{"formula": "Li2Ag6Al", "sg": "P42/mnm", "xc": "r²SCAN", "net moment [μB/atom]": 0.00}
{"formula": "MoSc₂₄Y₇O₄₈", "sg": "R3̄", "xc": "r²SCAN", "remark": "the magnetic order is undecided", "net moment [μB/atom]": 0.04}
{"formula": "NbMg₂N₃", "sg": "C2/c", "xc": "MS2", "net moment [μB/atom]": 0.00}
{"formula": "skutterudite Ru₄CeP₁₂", "xc": "r²SCAN", "remark": "the magnetic order is undecided", "net moment [μB/atom]": 0.00}
{"formula": "BaY2PdO5", "sg": "P4/mbm", "xc": "HSEsol", "net moment [μB/atom]": 0.00}
{"formula": "Al2TeS5", "sg": "P1", "xc": "r2SCAN+rVV10", "net moment [μB/atom]": 0.00}
{"formula": "ZrSc₂N₃", "sg": "Immm", "xc": "r²SCAN", "net moment [μB/atom]": 0.00}
{"formula": "cassiterite (SnO₂)", "xc": "B3LYP", "net moment [μB/atom]": 0.00}
{"formula": "YGd₃O₆", "sg": "Ia3̄", "xc": "HSE06", "net moment [μB/atom]": 0.00}
{"formula": "CuY₃O₆", "sg": "Ia3̄", "xc": "r²SCAN", "net moment [μB/atom]": 0.00}
{"formula": "PtAc₂Te", "sg": "P6₃/mmc", "xc": "r2SCAN+rVV10", "net moment [μB/atom]": 0.00}
{"formula": "Al₉La₃Li₂", "sg": "Immm", "xc": "r²SCAN", "net moment [μB/atom]": 0.00}